First-principles data

Within scalar-relativistic Hartree-Fock, the Zn–Cd pair (neutral atoms, isolated) (lowest electronic state found, relative to the separated-atom limit) (remark: not checked against measurements) is found to have a pair interaction energy at an interatomic distance of 1.4 Å of 29.53 eV, a pair interaction energy at an interatomic distance of 1.5 Å of 19.88 eV, a pair interaction energy at an interatomic distance of 1.6 Å of 13.68 eV, a pair interaction energy at an interatomic distance of 1.8 Å of 6.969 eV, a pair interaction energy at an interatomic distance of 2 Å of 3.692 eV and a pair interaction energy at an interatomic distance of 2.2 Å of 2.055 eV. Within scalar-relativistic ωB97M-V, the Zr–Tc pair (neutral atoms, isolated) (lowest electronic state found, relative to the separated-atom limit) (remark: not checked against measurements) is found to have a pair interaction energy at an interatomic distance of 0.3 Å of 10331.7 eV, a pair interaction energy at an interatomic distance of 0.35 Å of 7001.3 eV, a pair interaction energy at an interatomic distance of 0.4 Å of 4985.1 eV, a pair interaction energy at an interatomic distance of 0.45 Å of 3499.2 eV, a pair interaction energy at an interatomic distance of 0.5 Å of 2510.5 eV and a pair interaction energy at an interatomic distance of 0.6 Å of 1404.2 eV. an isolated pair of neutral He atoms (lowest electronic state found, relative to the separate atoms) was studied in scalar-relativistic LDA (remark: the same calculation in r2SCAN missed its lab check on noble gases' repulsion below 80 eV), where its pair interaction energy at an interatomic distance of 0.6 Å equals 17.83 eV, its pair interaction energy at an interatomic distance of 0.7 Å equals 12.17 eV, its pair interaction energy at an interatomic distance of 0.8 Å equals 8.253 eV, its pair interaction energy at an interatomic distance of 0.9 Å equals 5.543 eV, its pair interaction energy at an interatomic distance of 1 Å equals 3.685 eV and its pair interaction energy at an interatomic distance of 1.1 Å equals 2.422 eV. an isolated pair of neutral Ar and In atoms (lowest electronic state found, relative to the separate atoms) was studied in scalar-relativistic Hartree-Fock (remark: not checked against measurements), where its pair interaction energy at an interatomic distance of 2 Å equals 4.509 eV, its pair interaction energy at an interatomic distance of 2.2 Å equals 2.469 eV, its pair interaction energy at an interatomic distance of 2.4 Å equals 1.400 eV, its pair interaction energy at an interatomic distance of 2.6 Å equals 0.812 eV, its pair interaction energy at an interatomic distance of 2.8 Å equals 0.476 eV and its pair interaction energy at an interatomic distance of 3 Å equals 0.279 eV. the F–Br pair (neutral atoms, isolated) (lowest electronic state found, relative to the separated-atom limit) was studied in scalar-relativistic MP2 (remark: not checked against measurements), where its pair interaction energy at an interatomic distance of 1.6 Å equals -2.463 eV. an isolated pair of neutral K and Xe atoms (lowest electronic state found, relative to the separate atoms) was studied in scalar-relativistic MP2 (remark: not checked against measurements), where its pair interaction energy at an interatomic distance of 0.4 Å equals 3272.3 eV, its pair interaction energy at an interatomic distance of 0.45 Å equals 2390.7 eV, its pair interaction energy at an interatomic distance of 0.5 Å equals 1798.1 eV, its pair interaction energy at an interatomic distance of 0.6 Å equals 1040.2 eV, its pair interaction energy at an interatomic distance of 0.7 Å equals 631.2 eV and its pair interaction energy at an interatomic distance of 0.8 Å equals 411.1 eV. Within scalar-relativistic Hartree-Fock, the S–Ge pair (neutral atoms, isolated) (lowest electronic state found, relative to the separated-atom limit) (remark: not checked against measurements) is found to have a pair interaction energy at an interatomic distance of 0.2 Å of 9656.0 eV, a pair interaction energy at an interatomic distance of 0.25 Å of 6003.4 eV, a pair interaction energy at an interatomic distance of 0.3 Å of 3877.0 eV, a pair interaction energy at an interatomic distance of 0.35 Å of 2619.0 eV, a pair interaction energy at an interatomic distance of 0.4 Å of 1848.5 eV and a pair interaction energy at an interatomic distance of 0.45 Å of 1355.7 eV. Within scalar-relativistic Hartree-Fock, an isolated pair of neutral Na and Sc atoms (lowest electronic state found, relative to the separate atoms) (remark: not checked against measurements) is found to have a pair interaction energy at an interatomic distance of 1.5 Å of 10.95 eV, a pair interaction energy at an interatomic distance of 1.6 Å of 8.039 eV, a pair interaction energy at an interatomic distance of 1.8 Å of 4.739 eV, a pair interaction energy at an interatomic distance of 2 Å of 3.041 eV, a pair interaction energy at an interatomic distance of 2.2 Å of 2.062 eV and a pair interaction energy at an interatomic distance of 2.4 Å of 1.446 eV. Within scalar-relativistic CCSD(T), the Ga–Bi pair (neutral atoms, isolated) (lowest electronic state found, relative to the separated-atom limit) (remark: not checked against measurements; lacks spin-orbit coupling, which matters here) is found to have a pair interaction energy at an interatomic distance of 1.1 Å of 134.3 eV, a pair interaction energy at an interatomic distance of 1.2 Å of 84.73 eV, a pair interaction energy at an interatomic distance of 1.3 Å of 54.06 eV, a pair interaction energy at an interatomic distance of 1.4 Å of 34.67 eV, a pair interaction energy at an interatomic distance of 1.5 Å of 22.17 eV and a pair interaction energy at an interatomic distance of 1.6 Å of 14.00 eV. Within scalar-relativistic MP2, the F–Ti pair (neutral atoms, isolated) (lowest electronic state found, relative to the separated-atom limit) (remark: not checked against measurements) is found to have a pair interaction energy at an interatomic distance of 0.125 Å of 9888.7 eV, a pair interaction energy at an interatomic distance of 0.15 Å of 7224.3 eV, a pair interaction energy at an interatomic distance of 0.2 Å of 4166.1 eV, a pair interaction energy at an interatomic distance of 0.25 Å of 2592.1 eV, a pair interaction energy at an interatomic distance of 0.3 Å of 1721.6 eV and a pair interaction energy at an interatomic distance of 0.35 Å of 1209.1 eV. the Cu–W pair (neutral atoms, isolated) (lowest electronic state found, relative to the separated-atom limit) was studied in scalar-relativistic PBE0 (remark: not checked against measurements), where its pair interaction energy at an interatomic distance of 0.8 Å equals 414.6 eV and its pair interaction energy at an interatomic distance of 0.9 Å equals 243.3 eV. the Cl–Ar pair (neutral atoms, isolated) (lowest electronic state found, relative to the separated-atom limit) was studied in scalar-relativistic ωB97M-V (remark: not checked against measurements), where its pair interaction energy at an interatomic distance of 0.15 Å equals 10766.1 eV, its pair interaction energy at an interatomic distance of 0.2 Å equals 6185.1 eV, its pair interaction energy at an interatomic distance of 0.25 Å equals 3931.5 eV, its pair interaction energy at an interatomic distance of 0.3 Å equals 2723.8 eV, its pair interaction energy at an interatomic distance of 0.35 Å equals 1896.6 eV and its pair interaction energy at an interatomic distance of 0.4 Å equals 1345.9 eV. an isolated pair of neutral Si and Ir atoms (lowest electronic state found, relative to the separate atoms) was studied in scalar-relativistic MP2 (remark: not checked against measurements; lacks spin-orbit coupling, which matters here), where its pair interaction energy at an interatomic distance of 0.9 Å equals 190.0 eV, its pair interaction energy at an interatomic distance of 1 Å equals 117.6 eV, its pair interaction energy at an interatomic distance of 1.1 Å equals 71.36 eV, its pair interaction energy at an interatomic distance of 1.2 Å equals 42.65 eV, its pair interaction energy at an interatomic distance of 1.3 Å equals 24.64 eV and its pair interaction energy at an interatomic distance of 1.4 Å equals 13.04 eV. Within scalar-relativistic Hartree-Fock, the I–Xe pair (neutral atoms, isolated) (lowest electronic state found, relative to the separated-atom limit) (remark: not checked against measurements) is found to have a pair interaction energy at an interatomic distance of 0.35 Å of 10225.4 eV, a pair interaction energy at an interatomic distance of 0.4 Å of 7172.9 eV, a pair interaction energy at an interatomic distance of 0.45 Å of 5156.2 eV, a pair interaction energy at an interatomic distance of 0.5 Å of 3809.2 eV, a pair interaction energy at an interatomic distance of 0.6 Å of 2133.4 eV and a pair interaction energy at an interatomic distance of 0.7 Å of 1293.1 eV. an isolated pair of neutral Rb and Cd atoms (lowest electronic state found, relative to the separate atoms) was studied in scalar-relativistic CCSD(T) (remark: not checked against measurements), where its pair interaction energy at an interatomic distance of 2.6 Å equals 1.390 eV, its pair interaction energy at an interatomic distance of 2.8 Å equals 0.796 eV, its pair interaction energy at an interatomic distance of 3 Å equals 0.431 eV, its pair interaction energy at an interatomic distance of 3.25 Å equals 0.174 eV and its pair interaction energy at an interatomic distance of 3.5 Å equals 0.046 eV. Within scalar-relativistic ωB97M-V, the Sc–Cs pair (neutral atoms, isolated) (lowest electronic state found, relative to the separated-atom limit) (remark: not checked against measurements) is found to have a pair interaction energy at an interatomic distance of 1.2 Å of 89.75 eV, a pair interaction energy at an interatomic distance of 1.3 Å of 63.85 eV, a pair interaction energy at an interatomic distance of 1.4 Å of 45.68 eV, a pair interaction energy at an interatomic distance of 1.5 Å of 32.42 eV, a pair interaction energy at an interatomic distance of 1.6 Å of 23.13 eV and a pair interaction energy at an interatomic distance of 1.8 Å of 11.73 eV. Within scalar-relativistic CCSD(T), the Al–Ru pair (neutral atoms, isolated) (lowest electronic state found, relative to the separated-atom limit) (remark: not checked against measurements; less sure, as one determinant describes the pair poorly) is found to have a pair interaction energy at an interatomic distance of 0.7 Å of 376.9 eV. the Na–Te pair (neutral atoms, isolated) (lowest electronic state found, relative to the separated-atom limit) was studied in scalar-relativistic PBE0 (remark: not checked against measurements), where its pair interaction energy at an interatomic distance of 0.25 Å equals 6285.8 eV, its pair interaction energy at an interatomic distance of 0.3 Å equals 4171.4 eV, its pair interaction energy at an interatomic distance of 0.35 Å equals 2911.7 eV, its pair interaction energy at an interatomic distance of 0.45 Å equals 1494.3 eV, its pair interaction energy at an interatomic distance of 0.5 Å equals 1100.6 eV and its pair interaction energy at an interatomic distance of 0.6 Å equals 637.2 eV. Within scalar-relativistic LDA, the Cr–Co pair (neutral atoms, isolated) (lowest electronic state found, relative to the separated-atom limit) (remark: not checked against measurements) is found to have a pair interaction energy at an interatomic distance of 0.2 Å of 11762.8 eV, a pair interaction energy at an interatomic distance of 0.25 Å of 7124.7 eV, a pair interaction energy at an interatomic distance of 0.3 Å of 4566.4 eV, a pair interaction energy at an interatomic distance of 0.35 Å of 3089.6 eV, a pair interaction energy at an interatomic distance of 0.4 Å of 2188.0 eV and a pair interaction energy at an interatomic distance of 0.45 Å of 1561.4 eV. the N–Cr pair (neutral atoms, isolated) (lowest electronic state found, relative to the separated-atom limit) was studied in scalar-relativistic PBE0 (remark: not checked against measurements), where its pair interaction energy at an interatomic distance of 0.1 Å equals 12036.0 eV, its pair interaction energy at an interatomic distance of 0.125 Å equals 8405.0 eV, its pair interaction energy at an interatomic distance of 0.15 Å equals 6142.3 eV, its pair interaction energy at an interatomic distance of 0.2 Å equals 3540.1 eV, its pair interaction energy at an interatomic distance of 0.25 Å equals 2191.0 eV and its pair interaction energy at an interatomic distance of 0.3 Å equals 1441.6 eV. Within scalar-relativistic ωB97M-V, the H–Pb pair (neutral atoms, isolated) (lowest electronic state found, relative to the separated-atom limit) (remark: not checked against measurements) is found to have a pair interaction energy at an interatomic distance of 0.07 Å of 8794.0 eV, a pair interaction energy at an interatomic distance of 0.1 Å of 5002.0 eV, a pair interaction energy at an interatomic distance of 0.125 Å of 3410.0 eV, a pair interaction energy at an interatomic distance of 0.15 Å of 2428.4 eV, a pair interaction energy at an interatomic distance of 0.2 Å of 1353.2 eV and a pair interaction energy at an interatomic distance of 0.25 Å of 837.6 eV. the Mg–Al pair (neutral atoms, isolated) (lowest electronic state found, relative to the separated-atom limit) was studied in scalar-relativistic Hartree-Fock (remark: not checked against measurements), where its pair interaction energy at an interatomic distance of 0.8 Å equals 101.6 eV, its pair interaction energy at an interatomic distance of 0.9 Å equals 64.89 eV, its pair interaction energy at an interatomic distance of 1 Å equals 43.71 eV, its pair interaction energy at an interatomic distance of 1.1 Å equals 30.92 eV, its pair interaction energy at an interatomic distance of 1.2 Å equals 22.73 eV and its pair interaction energy at an interatomic distance of 1.3 Å equals 17.17 eV. Within scalar-relativistic MP2, an isolated pair of neutral H and Sb atoms (lowest electronic state found, relative to the separate atoms) (remark: not checked against measurements) is found to have a pair interaction energy at an interatomic distance of 1.2 Å of 1.689 eV, a pair interaction energy at an interatomic distance of 1.3 Å of -0.163 eV and a pair interaction energy at an interatomic distance of 1.4 Å of -1.283 eV. Within scalar-relativistic r2SCAN, the Li–Sr pair (neutral atoms, isolated) (lowest electronic state found, relative to the separated-atom limit) (remark: not checked against measurements) is found to have a pair interaction energy at an interatomic distance of 0.8 Å of 75.36 eV, a pair interaction energy at an interatomic distance of 0.9 Å of 51.99 eV, a pair interaction energy at an interatomic distance of 1 Å of 36.17 eV, a pair interaction energy at an interatomic distance of 1.1 Å of 25.23 eV, a pair interaction energy at an interatomic distance of 1.2 Å of 17.68 eV and a pair interaction energy at an interatomic distance of 1.3 Å of 12.51 eV.